Calculated properties

* cobalt [P6_3/mmc, no. 194], [1-210]-oriented step edge, as found on vicinal surfaces inclined toward (10-10), on the (10-11) face, vicinal surface: (30-32), unreconstructed, step height: one layer, terrace width: 12.5 Å, terrace termination: short d_12, edge termination: lowest PBEsol energy, min. CN: 8 (Co): r2SCAN+rVV10 on rescaled PBEsol geometries (remark: this method missed its lab check; a single point with large forces left, so relaxing it would change the energy; depends on the convention for the terraces' area, here their perpendicular projection) ledge formation energy per edge repeat unit 112 meV, ledge energy per unit length 45.4 meV/Å
* NbC [Fm-3m], in tension along [111], other stresses relaxed: r2SCAN volume strain ε_V in tension at ε = 1% 0.5 %, volume strain ε_V in tension at ε = 2.5% 1.3 %, volume strain ε_V in tension at ε = 5% 2.6 %, volume strain ε_V in tension at ε = 7.5% 4.0 %, volume strain ε_V in tension at ε = 10% 5.3 %
* amorphous SiO2 with 4.1 OH per nm², etch step (*O)2SiF2 + HCl(g) + NH3(g) → (*O)SiClF2 + *OH + NH3(g) (HCl breaking the Si-O back bond, with NH3 as the proton's relay; once the site has reacted with 1 HF), at the Si that starts bonded to F at 1.57, F at 1.58, O at 1.60 and O at 1.61 Å, whose 1.61 Å bond breaks, 1.45 nm² cell: RPBE//r2SCAN+rVV10 (remark: r2SCAN+rVV10 missed its lab check on barriers; a higher saddle may lie on the way; a proton is already shared or passed in the adsorbed state; one patch of a glass that a learned potential made; one site of one small amorphous model; the saddle covers only a later part of the step; the surface is metastable, as it has a lower form) energy barrier from the adsorbed reactants to the transition state 1.08 eV, overall barrier height (greatest energy of any state above any preceding one, desorption steps included) 1.17 eV
* hafnium silicate [I4_1/amd, no. 141], Si_Hf–V_O, ground-state configuration in each charge state: DD-r2SCAN (remark: the supercell may bias an open shell's anisotropy; not checked against measurements) lowest eigenvalue of the elastic dipole tensor in charge state -1, with the Fermi level at the VBM (positive for lattice expansion) -5.1 eV, intermediate principal value of the force dipole tensor (elastic dipole, positive for dilation of the crystal) in the -1 charge state, E_F at the valence band top 0.9 eV, largest principal value of the elastic dipole tensor in charge state -1 with the Fermi level at the VBM (positive for lattice expansion) 1.7 eV
* GaN(10-10) surface without adsorbates, reaction WF6 → WF5* + F* (dissociative adsorption), 0.99 nm² supercell: RPBE//r2SCAN+rVV10 (remark: r2SCAN+rVV10 missed its lab check on barriers; a higher saddle may lie on the way; the saddle covers only a later part of the step) activation barrier from the adsorbed state -0.02 eV, apparent activation energy (TS relative to the separated reactants) -0.76 eV
* Si DB backed by three Si atoms near the Si(001)/HfO2 interface, 0.6 Å into the Si from interface 1, the upper (001) face of Si against HfO2, total charge 0, reaction: Si-F + H2O → Si-OH + HF: r2SCAN+rVV10 (remark: one path at one site in one model; the bonds that change differ from those named; an end point may not be fully relaxed; the path dips below its end; not checked against measurements) energy of the final configuration relative to an isolated uncharged passivated centre and one H2O molecule in vacuum 0.02 eV
* α-Ga2O3 (R-3c) with W on 6.25% of the Ga sites (2.6×10²¹ cm⁻³), periodic array of neutral dopants, at the undoped r2SCAN lattice, no spin-orbit coupling: TASK on r2SCAN geometries (remark: not checked against measurements) folding-corrected conduction band slope dE/dk relative to the undoped band's, at the energy one electron per dopant would fill up to 0.97, unfolded conduction band (CB) weight at the Fermi level for an electron density equal to the dopant density 92 %, contribution of tungsten orbitals to the conduction band at the hypothetical Fermi surface for one electron per dopant 3.3 %, contribution of the replaced host atom to the conduction band before doping, at the Fermi level for one electron per dopant 3.3 %
* diamond cubic Si [Fd-3m], Ga on Si's site next to In on Si's site, net spin 1 μB at charge -1 and 0 μB at charge -2: DD-r2SCAN (remark: the pair isn't bound at some charges; such values missed their lab check) relaxation energy in charge state -1, from the equilibrium geometry of charge state -2 0.17 eV, Huang–Rhys factor S for relaxation in charge state -1 from the geometry of charge state -2 7.3, effective vibrational energy ħΩ of the charge -1 state along the -1/-2 configuration coordinate 23 meV, relaxation energy in charge state -2, from the equilibrium geometry of charge state -1 0.17 eV, Huang–Rhys factor S for relaxation in charge state -2 from the geometry of charge state -1 6.8, effective vibrational energy ħΩ of the charge -2 state along the -1/-2 configuration coordinate 26 meV
* calcium fluoride [Fm-3m, no. 225], cleavage along the (100) plane, fluorite-type structure, symmetric cut through a split atomic plane, F-terminated on both sides: r2SCAN longitudinal stiffness coefficient C_nnnn along the plane normal n 172 GPa
* amorphous Ga-Zn-O with Ga:Zn = 2:1, O atom (bonded to 2 Ga and 2 Zn; 2.41 Å from the defect) at an O vacancy holding two H (charge 0; as two H on metals; the missing O was bonded to 2 Ga and 2 Zn; nearest metals Ga at 2.2 Å, Ga at 2.4 Å, Zn at 2.5 Å, Zn at 2.6 Å and Ga at 3.6 Å): r2SCAN (remark: not checked against measurements; a learned potential made the glass; with the core hole its sign may differ) O 1s BE shift (initial state only) vs. mean O BE of the defect-free film -0.31 eV, O 1s binding energy shift in the initial-state approximation, relative to the same atom without the defect 0.27 eV
* RuSi [Pm-3m], Pt on Si's site: r2SCAN (remark: not checked against measurements) defect formation energy of dissolved Pt, chemical potentials fixed by bulk Pt and bulk Si 2.30 eV
* barium fluoride [Fm-3m, no. 225], fluorite structure, (111)[11-2] shear, other stress components relaxed: r2SCAN relative change in shear-plane spacing at 21% shear strain 0.3 %, relative change in shear-plane spacing at 24.5% shear strain 0.7 %
* amorphous mixed oxide of indium, gallium and zinc in the atomic proportions 1:3:6, Zn atom (bonded to 4 O; to 5 O without the defect; 2.53 Å from the defect) at an O vacancy (charge +2; the missing O was bonded to 1 Ga and 3 Zn; nearest metals Zn at 2.3 Å, Zn at 2.5 Å, Zn at 2.6 Å, Ga at 2.8 Å and Zn at 3.2 Å): HSE06 on r2SCAN geometries (remark: such values missed their lab check; a learned potential made the glass; includes a lasting rearrangement of the glass) C_Q(⁶⁷Zn) -15.5 MHz
* gas-phase reaction of (acac)Rh(cod) with SiHCl3 to form Rh(SiCl3)(cod) and enolic acetylacetone, Hacac: acetylacetone (enol), acac: acetylacetonate, cod: 1,5-cyclooctadiene: ωB97X-D3(BJ) d(H–O) of the new bond in the second product 1.01 Å, MBO(H–O) for the new bond in the second product 0.86
* wurtzite AlN [P63mc], Pt on Al's site, charge -1, spin 1, about Cs symmetry, nucleus: Al with 4 N at 1.85 to 1.90 Å, 3.1 Å from the atom with the most spin, mean of 2 alike: PBEsol on HSE06 geometries aluminum-27 nuclear quadrupole coupling eQV_zz/h -4.55 MHz, local spin population from Voronoi analysis 0.015 electrons
* Ti2AlC [P6_3/mmc, no. 194], point defect Y_Al: RPBE on r2SCAN geometries (remark: not checked against measurements) defect formation energy of dissolved Y, chemical potentials fixed by bulk Y and bulk Al 1.58 eV